{"formula": "β-Ga2O3", "sg": "C2/m", "case": "Li on Ga's site, in its lowest form at each charge", "xc": "HSE", "remark": "not checked against measurements", "relaxation volume of the defect with charge -1, electron chemical potential at the VBM [Å3]": 1.6, "relaxation volume for q = -1, EF at the CBM [Å3]": -5.8}
{"formula": "gaseous Te(OH)", "case": "name: hydroxotellurium", "xc": "ωB97M-V//ωB97X-D3(BJ)", "remark": "not checked against measurements", "vertical ionization potential [eV]": 8.70, "adiabatic ionization energy [eV]": 8.61, "VEA [eV]": 1.63, "electron affinity (adiabatic) [eV]": 1.77, "anion vertical detachment energy [eV]": 1.84}